{"compound": "HgSbP", "space_group": "P3m1", "method": "r²SCAN+rVV10", "field gradient Vzz (Hg) [×10²¹ V/m²]": -11.0, "field gradient's asymmetry (Hg)": 0.00, "quadrupole coupling size (Hg) [MHz]": 103, "highest NQR line (Hg) [MHz]": 51.3}
{"compound": "SrAuAl4Ge2", "space_group": "R-3m", "system": "gold-197 Mössbauer spectra", "method": "r2SCAN meta-GGA", "quadrupole splitting (Au) [mm/s]": -0.84, "field gradient Vzz (Au) [×10²¹ V/m²]": -7.92, "field gradient's asymmetry (Au)": 0.00}